{"formula": "HfMnGe", "sg": "Pnma", "xc": "r2SCAN", "magnetic moment [μB/atom]": 0.00}
{"formula": "CuZr16Br31", "sg": "R3m", "xc": "r²SCAN+rVV10", "magnetic moment [μB/atom]": 0.00}
{"formula": "V2PTe2", "sg": "R-3m", "xc": "r²SCAN+rVV10", "remark": "the magnetic order is undecided", "magnetic moment [μB/atom]": 0.00}
{"formula": "Gd6Y6Mg3Al10Si6O48", "sg": "R-3", "xc": "r2SCAN", "remark": "the magnetic order is undecided", "magnetic moment [μB/atom]": 0.00}
{"formula": "KInTe2", "sg": "P-4m2", "xc": "r²SCAN+rVV10", "magnetic moment [μB/atom]": 0.00}
{"formula": "Ba2SnTe4", "sg": "Ama2", "xc": "r²SCAN+rVV10", "magnetic moment [μB/atom]": 0.00}
{"formula": "K2Mo6N9", "sg": "P-62m", "xc": "r2SCAN", "magnetic moment [μB/atom]": 0.00}
{"formula": "HgTe2", "sg": "Pnnm", "xc": "r²SCAN+rVV10", "magnetic moment [μB/atom]": 0.00}
{"formula": "Mn2Sc3AlO8", "sg": "P2_1/m", "xc": "r²SCAN+U", "magnetic moment [μB/atom]": 0.00}
{"formula": "CuHgBeAlTe4", "sg": "Pc", "xc": "r²SCAN+rVV10", "magnetic moment [μB/atom]": 0.00}
{"formula": "LaFe2O5", "sg": "Pbam", "xc": "r²SCAN+U", "remark": "the magnetic order is undecided", "magnetic moment [μB/atom]": 0.06}
{"formula": "Hf2Ta5W2N10", "sg": "Pmm2", "xc": "r2SCAN", "magnetic moment [μB/atom]": 0.00}
{"formula": "SrSnO2", "sg": "Pmmn", "xc": "HSE06+D3", "magnetic moment [μB/atom]": 0.00}
{"formula": "Ca5Ga2HI", "sg": "I4/mcm", "xc": "PBEsol", "magnetic moment [μB/atom]": 0.00}
{"formula": "Na8Bi3Nb4SbO24", "sg": "R3", "xc": "r2SCAN", "magnetic moment [μB/atom]": 0.00}
{"formula": "RbPb2I4Br", "sg": "C2/m", "xc": "vdW-DF3-opt2", "magnetic moment [μB/atom]": 0.00}
{"formula": "Fe10Ga3Sb4", "sg": "P6_3/m", "xc": "r2SCAN", "magnetic moment [μB/atom]": 1.46}
{"formula": "Ti20SnGeS36", "sg": "P3m1", "xc": "r2SCAN", "magnetic moment [μB/atom]": 0.00}
{"formula": "Bi2WO6", "sg": "C2", "xc": "r2SCAN", "magnetic moment [μB/atom]": 0.00}
{"formula": "Mg2Cr8Pd9Pt4Cd", "sg": "P4/mmm", "xc": "r²SCANh", "magnetic moment [μB/atom]": 0.00}
{"formula": "TaAgAl", "sg": "P2/m", "xc": "r2SCAN", "magnetic moment [μB/atom]": 0.00}
{"formula": "Y8ThC2N4F6", "sg": "Cm", "xc": "r2SCAN", "magnetic moment [μB/atom]": 0.00}
{"formula": "NiPtO3", "sg": "R-3", "xc": "r²SCAN+U", "magnetic moment [μB/atom]": 0.00}
{"formula": "hexagonal boron nitride", "xc": "HSE06+D3", "magnetic moment [μB/atom]": 0.00}